Calculated properties

When one Zn atom on defect-free freestanding single-layer 1T-HfS$_2$ is calculated with RPBE on r2SCAN+rVV10 geometries (remark: not checked against measurements; may not be converged), the barrier to pass through the sheet from where it lands is 3.68 eV. When the copper–lead neutral-atom pair in isolation (lowest electronic state found, relative to the separate atoms) is calculated with scalar-relativistic MP2 (remark: not checked against measurements; lacks spin-orbit coupling, which matters here), the interaction energy (1 Å apart) is 199.2 eV, the interaction energy (1.1 Å apart) is 124.9 eV, the interaction energy (1.2 Å apart) is 78.00 eV, the interaction energy (1.3 Å apart) is 48.81 eV, the interaction energy (1.4 Å apart) is 30.49 eV and the interaction energy (1.5 Å apart) is 18.85 eV. When interstitial N adjacent to interstitial H in baddeleyite-type hafnium oxide (net spin 0 μB at charge 0 and 1 μB at charge -1) is calculated with r2SCAN (remark: one charge is never the lowest (negative U); such values missed their lab check), the relaxation energy (charge 0, from the geometry of charge -1) is 2.50 eV, the Huang Rhys factor (charge 0, from the geometry of charge -1) is 46, the effective phonon energy (charge 0, along the 0/-1 configuration coordinate) is 52 meV and the effective phonon energy (charge -1, along the 0/-1 configuration coordinate) is 37 meV. When an O atom (neighbours Zn at 1.92 Å (which has 4 O), Zn at 2.04 Å (4 O), Zn at 2.06 Å (5 O), In at 2.20 Å (5 O)) in amorphous In-Zn oxide (In:Zn = 1:3) (defect-free, quenched sample 3, 1 eV broadening, energy scale calibrated to ZnO's measured peak) is calculated with r2SCAN with half a core hole (remark: not checked against measurements; a learned potential made the glass), the peak cross-section of the O K-edge absorption (1st of 3 peaks) is 1.11 Mb, the peak cross-section of the O K-edge absorption (2nd of 3 peaks) is 0.59 Mb and the peak cross-section of the O K-edge absorption (3rd of 3 peaks) is 0.57 Mb. We ran CCSD(T)//ωB97X-D3(BJ) on the gas-phase dissociation PbMe4 → PbMe3 + CH3 (remark: not checked against measurements) and found that its bond dissociation energy at 0 K is 2.48 eV. When a free-standing 0.62 nm diameter [110] nanowire of CoSi2 (Fm-3m) (9 atoms per repeat, as Co3Si6) is calculated with PBEsol on rescaled r2SCAN geometries (remark: not checked against measurements), the excess energy over the bulk crystal (0 K) is 1.134 eV/atom and the excess energy per nominal surface area (0 K) is 2.25 J/m². When the reaction MoCp(CO)2(NO)* → Mo(cyclo[CCHCHCHCH])(CO)2(NO)* + H* on Mo(110) precovered with 1.1 (Cp) per nm² (1.75 nm² cell) is calculated with harmonic transition-state theory on rev-vdW-DF2 (remark: this method missed its lab check on clean surfaces' barriers; it may split as it lands; the barrier may be too high, as the path starts above the reactants' lowest state; may be too fast, as any rise to the separated fragments isn't counted), the log10 of the forward rate constant in s⁻¹ (200 °C) is -9.4, the log10 of the forward rate constant in s⁻¹ (300 °C) is -5.6 and the log10 of the forward rate constant in s⁻¹ (400 °C) is -2.9. When N,N-dimethylaniline adsorbed on bare (0001) face of ruthenium (1.01 nm² cell) is calculated with transition-state theory on rev-vdW-DF2//r2SCAN+rVV10 (remark: this method missed its lab check on desorption), the Arrhenius activation energy of molecular desorption (250 °C) is 3.11 eV, the log10 of the rate constant of molecular desorption in s⁻¹ (150 °C) is -17.1, the log10 of the rate constant of molecular desorption in s⁻¹ (250 °C) is -9.9, the log10 of the rate constant of molecular desorption in s⁻¹ (350 °C) is -5.2 and the log10 of the rate constant of molecular desorption in s⁻¹ (450 °C) is -1.7. When F occupying the oxygen site in a-InGaZnO$_4$ cooled from the melt at 270 K/ps (at an O site originally bonded to Ga at 1.84 Å, Zn at 1.98 Å, Zn at 2.15 Å, In at 2.20 Å) is calculated with r2SCAN (remark: a learned potential made the glass; not checked against measurements; one site in one model), the transition level below conduction band (+1/-1) is -0.61 eV. We ran harmonic transition-state theory on RPBE//rev-vdW-DF2 on the reaction CuI* + Si* → Cu* + SiI* on Cu(111) (remark: only an estimate, as no saddle converged) and found that its log10 of the forward rate constant in s⁻¹ (200 °C, per site at unit coverages) is 13.0, its log10 of the forward rate constant in s⁻¹ (300 °C, per site at unit coverages) is 13.1, its log10 of the forward rate constant in s⁻¹ (400 °C, per site at unit coverages) is 13.1 and its log10 of the backward rate constant in s⁻¹ (300 °C, per site at unit coverages) is 12.8. When the H$_2$O adsorbate on the Co/Si-terminated CoSi(100) facet is calculated with detailed balance with unit sticking on rev-vdW-DF2 (remark: this method missed its lab check on binding energies), the log10 of the desorption rate constant in s⁻¹ (200 °C) is 9.0, the log10 of the desorption rate constant in s⁻¹ (300 °C) is 10.1 and the log10 of the desorption rate constant in s⁻¹ (400 °C) is 10.8. When the niobium–tantalum neutral-atom pair in isolation (lowest electronic state found, classical scattering by the repulsive part of the potential, by centre-of-mass energy) is calculated with scalar-relativistic ωB97M-V (remark: not checked against measurements), the momentum-transfer cross section (at 100 eV) is 4.66 Å², the momentum-transfer cross section (at 300 eV) is 3.16 Å², the momentum-transfer cross section (at 1000 eV) is 1.87 Å² and the momentum-transfer cross section (at 3000 eV) is 1.05 Å². We ran rev-vdW-DF2 on Ga on Sn's site in free-standing monolayer 1T-SnSe2 (remark: a carrier spreads over the cell; one charge is never the lowest in HSE06 (negative U); such values missed their lab check) and found that its transition level above valence band (0/-1) is 0.36 eV, its transition level below conduction band (0/-1) is 0.35 eV and its transition level relative to the vacuum level (0/-1) is -5.81 eV. When the gas-phase dissociative electron attachment e⁻ + MgH(OMe) → MgH⁻ + OCH3 is calculated with PBE0-D3(BJ)//ωB97X-D3(BJ) (remark: not checked against measurements), the thermochemical threshold energy at 0 K is 3.07 eV. We ran ωB97M-V//ωB97X-D3(BJ) on gaseous Ga(SiH3) (name: (silyl)gallium) and found that its change in the cation's energy on relaxing from the neutral's geometry is -0.32 eV and its change in the anion's energy on relaxing from the neutral's geometry is -0.08 eV. We ran r2SCAN ΔSCF on HSE06 geometries on an O atom (bonded to 2 Si at 1.61 to 1.67 Å with an angle of 141°; 3.3 Å from the defect's centre; 0.6 Å into the amorphous SiO2 from the Si/SiO2 interface at the channel's lower face) at a Si dangling bond (backed by three Si, a centre of the Pb family) (charge -1; 0.6 Å into the Si from the Si/SiO2 interface at the channel's lower face) in a stack of HfO2/SiO2 on Si(110) (remark: atoms' shifts narrowly missed their lab check; one small model of the interface) and found that its core-level O 1s binding-energy shift (relative to the mean line inside the amorphous SiO2 on the channel's upper face without the defect) is -1.25 eV. When an Ga3≡N• dangling bond near the SiO$_2$/polar Al$_{0.25}$Ga$_{0.75}$N interfaces (1.1 Å into the Al0.25Ga0.75N from interface 2, the N face, (000-1), of Al0.25Ga0.75N against SiO2) is calculated with TASK (remark: one site in one model; the defect moves or rebonds away from this site; not converged with the cell's size; the same calculation in HSE06 failed its lab check on Si and SiC), the transition level above valence band of Al0.25Ga0.75N (+1/0) is 0.99 eV. When the ligand transfer F* + HCl → Cl* + HF, which hands Cl to a top Mg atom (originally bonded to 5 F) on MgF$_2$ (110) (1.58 nm² cell) is calculated with r2SCAN+rVV10 (remark: not checked against measurements; the ligand ends on another atom), the reaction energy (from the separated reactants to the separated products) is 0.35 eV. When the etch reaction LaF3(s) + 2 H2(g) → LaH2F(g) + 2 HF(g) of LaF$_3$ (bulk) (P-3c1) is calculated with RPBE//r2SCAN+rVV10 (remark: only r2SCAN+rVV10 has a lab check's verdict), the overall reaction energy per atom removed is 7.24 eV. When Mg on Sn's site in rutile SnO2 (P42/mnm) (charge -2, atom: Sn with 6 O at 2.01 to 2.11 Å, 3.1 Å from the defect) is calculated with HSE06 ΔSCF on r2SCAN geometries (remark: such values missed their lab check, which had only other elements), the core-level Sn 3d binding-energy shift (relative to the perfect crystal) is -0.96 eV. When the etch step (*Si)GeF3 + F2(g) → *SiF + GeF4(g) (F2 breaking the last Ge-Si back bond; once the site has reacted with 2 F2; Ge in place of the reacting Si atom) on Si(100)-(2×1) passivated with one F per dimer atom (two per dimer) (1.18 nm² cell) is calculated with RPBE//r2SCAN+rVV10 (remark: not checked against measurements), the adsorption energy before reaction (negative if bound) is 0.13 eV and the reaction energy (from the separated reactants to the separated products) is -6.51 eV. When the reaction MoO2Cl2 → MoCl* + O* + O* + Cl* (in which further bonds part too) on bare (110) face of tungsten (1.13 nm² cell) is calculated with r2SCAN+rVV10 (remark: not checked against measurements; other bonds change too), the reaction energy (from the separated reactants to the adsorbed products, with the surface annealed) is -6.31 eV. We ran CCSD(T)//ωB97X-D3(BJ) on gaseous Mo(C4H6) (name: (butadiene)molybdenum) (remark: not checked against measurements; a ground state's spin is unsure) and found that its vertical ionization energy is 6.07 eV, its adiabatic ionization energy is 5.79 eV, its vertical electron affinity is 0.69 eV, its adiabatic electron affinity is 0.70 eV and its anion vertical detachment energy is 0.80 eV. We ran PBE0-D3(BJ)/SMD//B3LYP-D4 on Si–Si bond rupture in aqueous medium with OH⁻ as the etching species (silicon represented by the cluster SiH$_2$(OH)–Si(OH)$_3$) (3 further explicit waters, etchant at 1 mol/L, associative path) (remark: this method missed its lab check) and found that its Gibbs energy of the reactant complex relative to the separated reactants (25 °C) is -21.7 kJ/mol, its Gibbs energy of the first transition state relative to the separated reactants (Si-O forms and 2 H transfers, 25 °C) is 11.0 kJ/mol, its Gibbs energy of the first intermediate relative to the separated reactants (adduct, 25 °C) is 5.0 kJ/mol, its Gibbs energy of the second transition state relative to the separated reactants (Si-Si breaks, 25 °C) is 40.7 kJ/mol, its Gibbs energy of the second intermediate relative to the separated reactants (with the bond broken and a new group on the center, 25 °C) is 10.2 kJ/mol and its Gibbs energy of the third transition state relative to the separated reactants (H transfer, 25 °C) is 9.7 kJ/mol. We ran PBE0-D3(BJ)//ωB97X-D3(BJ) on the reactant complex of the gas-phase reaction Ru(tmm)(CO)2 + Si(OH)(NH2)3 → RuH(OSi(NH2)3)(tmm)(CO)2 (singlet; second reactant: a molecular model of a silanol on nitride; surface modeled: silicon nitride; tmm: trimethylenemethane) (remark: not checked against measurements) and found that its enthalpy at 298 K relative to the separated reactants is -130.4 kJ/mol. When Ni migration by the vacancy mechanism in Mo2C (Pbcn) (on Mo's site, paired with a vacancy of Mo, axes a < c < b, rich limits set by the pure elements or spontaneous vacancies, ignoring other compounds) is calculated with RPBE on r2SCAN geometries (remark: the same calculation in r2SCAN missed its lab check; a lower path may be missing; diffusion in real samples may be far faster), the activation energy of diffusion with equilibrium vacancies (Mo-rich) is 4.87 eV and the activation energy of diffusion with equilibrium vacancies (C-rich) is 4.60 eV. We ran ωB97M(2)//PBE0-D3(BJ) on the gas-phase reaction PMe2(OtBu) → PMe2 + OtBu (remark: not checked against measurements) and found that its bond dissociation enthalpy at 298 K is 364.8 kJ/mol. We ran one-shot HSE06 on r2SCAN+rVV10 orbitals and geometries on a freestanding (101)-oriented rutile GeO$_2$ (P42/mnm) film 5 cation layers thick (bare) (remark: not checked against measurements) and found that its surface energy (mean of both faces) is 1.61 J/m² and its energy relative to the bulk rutile (P42/mnm) phase is 467.0 meV per cation. When a substitutional Cl impurity at the As site in zinc-blende gallium arsenide (charge +1, spin 1/2, about C3v symmetry, nucleus: As with 4 Ga at 2.45 Å, 6.16 Å from the atom with the most spin, mean of 3 alike) is calculated with DD-PBE0 on HSE06 geometries (remark: this charge is never the stable one), the quadrupole coupling eQVzz/h of ⁷⁵As is 2.58 MHz and the net spin on the atom (in its Voronoi cell) is 0.021 electrons. We ran PBEsol on r2SCAN+rVV10 geometries on the perovskite phase of CaZrO$_3$ ((001) film at +2% biaxial strain, space group P21/m, pseudocubic axes a ≤ b) (remark: not checked against measurements) and found that its mean Born effective charge of Ca along a is 2.46 e, its mean Born effective charge of Ca along b is 2.36 e, its mean Born effective charge of Ca along c is 2.43 e, its mean Born effective charge of Zr along a is 5.80 e, its mean Born effective charge of Zr along b is 5.72 e and its mean Born effective charge of Zr along c is 5.93 e. When the Al vacancy on Al/Y-terminated D019 Al3Y(10-10) (ideal cut, lowest-energy termination) is calculated with r2SCAN (remark: not checked against measurements; a lower path may exist; an unusually large prefactor, for which the harmonic approximation is untested), the Vineyard attempt frequency (across [001]) is 2100 THz. We ran optB88-vdW//rev-vdW-DF2 on N(CH$_3$)$_3$ adsorbed on the Ni(111) surface (remark: the same calculation in rev-vdW-DF2 missed its lab check on binding energies) and found that its harmonic free energy of adsorption at 10 Pa (200 °C) is 0.09 eV, its harmonic free energy of adsorption at 10 Pa (300 °C) is 0.34 eV and its harmonic free energy of adsorption at 10 Pa (400 °C) is 0.59 eV.